Calculated properties

[optB88-vdW] MoGeSi (100) surface (Cmmm), film thickness 9.3 Å: density of states N(E) averaged over approximately EF ± 0.2 eV = 0.562 states/eV per atom